Compound  Symmetry  System  Functional  Remark  Work function [eV]
LaNiAs2  P4/nmm  (100) face, d_slab = 7.9 Å  r²SCAN  -  3.58
Hf2TaS4Se2  C2/m  sheet, 2 layers  HSE06+D3(BJ)  -  5.17
AgGa4Al3  C2/m  (010) surface, 4.3 Å film  GGA-PBEsol  -  4.44
Zr2Ge  -  (100) film, about 10 Å thick, with Ti for the outermost Zr  HSE06  doubtful  3.77
V3Mn2Co  P4/mmm  (110) face, d_slab = 8.1 Å  optPBE-vdW  -  4.83
RuRh4Al5  P4/mmm  (101) face, d_slab = 5.8 Å  optPBE-vdW  -  4.23
La3IrAu  Cmcm  (100) face, d_slab = 8.3 Å  HSE06  -  2.74
Mg5PdAg4  -  thin film exposing the (101) face, ~13 Å slab cut parallel to {510} of the cubic parent structure, with Au occupying the outermost Ag sites  GGA-PBEsol  -  3.88
Pd7GaAs2  I4/mmm  (100) face, d_slab = 7.9 Å  r2SCAN+SOC  -  4.61
HfRuFeGa  F-43m  (110) face, d_slab = 8.6 Å  HSE06  -  4.26
MnCoGe  P-62m  (10-10) face, d_slab = 5.3 Å  HSE06  -  4.34
ScAg2Zn  P4mm  (110) face, d_slab = 7.0 Å  r²SCAN  -  3.83